compound & symmetry & case & functional & result \\
\hline
GaAlNi$_{3}$V & Pmm2 & using the TaNi$_{3}$AlGa cell parameters & PBEsol & magnetic moment 0.2 μB per atom \\
HfPtVS6 & P-31m & - & r2SCAN+D3(BJ) & density 5.742 g/cm³; mean distance to the nearest neighbour 2.409 Å; lattice constant a 5.961 Å; lattice constant c 11.60 Å \\
Cu6Sn & R-3m & +1.5% biaxial strain in the (10-10) plane & r2SCAN & lattice constant a 4.112 Å; lattice constant c 18.46 Å; density 9.067 g/cm³; mean distance to the nearest neighbour 2.472 Å; shortest distance from Sn to its first shell of neighbours 2.621 Å; longest distance from Sn to its first shell of neighbours 2.655 Å \\
Cu4ZnCdSn2S8 & C2 & - & r2SCAN & calculated band gap 0.4 eV \\
NiPtHf$_{2}$Si$_{4}$ & Pm & - & PET-OMat-S (machine-learned potential) & shear modulus (Hill average) 52.26 GPa; Young's modulus (Hill average) 140.7 GPa; Poisson's ratio (Hill average) 0.346; longitudinal speed of sound in a polycrystal 4.716 km/s; transverse speed of sound in a polycrystal 2.288 km/s; elastic Debye temperature 310.1 K \\
alpha-Sr2VO4 & I4/mmm & +1.5% biaxial strain in the (001) plane & r2SCAN & strain normal to the (001) plane -1.273 % \\
NbHf$_{2}$AlO$_{8}$ & I$\bar{4}$m2 & -2.4% biaxial (001) strain at constant perpendicular cell length & r2SCAN & median energy of the optical transitions 8.991 eV; energy relative to the unstrained cell 23.15 meV/atom; mean in-plane stress, positive in tension -13.07 GPa \\
Al$_{10}$Cu$_{2}$NbTaTi$_{2}$ & I4/mmm & - & MACE-MPA-0 (machine-learned potential) & elastic constant C44 87.33 GPa; Poisson's ratio (Hill average) 0.262; longitudinal speed of sound in a polycrystal 6.947 km/s; transverse speed of sound in a polycrystal 3.944 km/s; elastic Debye temperature 526.1 K \\